Computed values

At the r2SCAN level, the (0001) apatite-type Ba₅V₃O₁₂F surface (outermost layer half a plane of Ba, subsurface 3 O) shows an outward relaxation of surface Ba atoms relative to the slab center of -0.23 angstrom.
According to HSE06, a promethium dopant on a magnesium site (PmMg) in Mg₂TeSe (#8) (site 2a at 0.75 0 0.21) (remark: further charges may be stable; 4f levels left out) has an ε(1+/0) − E_v of 2.66 eV, an E_c − ε(1+/0) of 0.35 eV, an ε(0/1−) − E_v of 2.99 eV and an E_c − ε(0/1−) of 0.02 eV.
At the r2SCAN with HSE06 band edges level, a molybdenum dopant on a niobium site (MoNb) in ζ-Nb₂O₅ shows a zero-phonon line energy E_ZPL for capture of a hole by the defect with charge 0 of 3.14 eV, an E_rel (h⁺ capture at q = 0) of 0.77 eV, an avg. phonon energy (h⁺ capture at q = 0) of 83 meV, a Huang–Rhys factor (lower bound) for hole capture in the 0 charge state of 9.3, a ΔE_b (classical, nonradiative hole capture, q = 0) of 1.85 eV and a peak photon energy emitted if hole capture by the 0 charge state is radiative of 2.38 eV.
At the r2SCAN level, the (100) CuAu₃ surface (#221) (outermost layer half a plane of Au, subsurface CuAu) shows a direction-averaged surface stress (tensile positive) of 1.9 N/m.